Calculated properties

| crystal | symmetry | case | method | remark | result |
|---|---|---|---|---|---|
| amorphous In-Ga-Zn-O (In:Ga:Zn = 3:2:1) | - | Zn atom (bonded to 4 O at 1.91 to 2.02 Å), defect-free, quenched sample 4 | LAK on r2SCAN geometries | such values missed their lab check; a learned potential made the glass | C_Q (e²qQ/h) of ⁶⁷Zn -15.5 MHz |
| tungsten thermal ALD on W(110), metal precursor WCl5, co-reactant 1,3-C6H8 (1,3-cyclohexadiene) | - | doses: 10 Pa for 2 s then 100 Pa for 10 s, with 5 s purges, chd: 1,3-cyclohexadiene | a mean-field microkinetic model on rev-vdW-DF2 (worse than guessing on published processes) | this model missed its lab check; no growth of W, with solid WCl3 favoured; that may be false, as this functional puts deposition too far uphill | net W loading per cycle at T = 200 °C 0.00 atoms/nm² |
| hexagonal TiB2 | P6/mmm | Be-on-B substitution (Be_B) | RPBE on r2SCAN geometries | not checked against measurements; may not be converged with the cell's size | solution energy of Be relative to bulk Be and bulk B 1.25 eV |
| the reactant complex of the gas-phase protolysis NbCl5 + CH3C(O)OH → Nb(CH3C(O)O)Cl4 + HCl | - | singlet | ωB97M-V//ωB97X-D3(BJ) | not checked against measurements | relative enthalpy at 298 K (vs. separated reactants) -89.9 kJ/mol |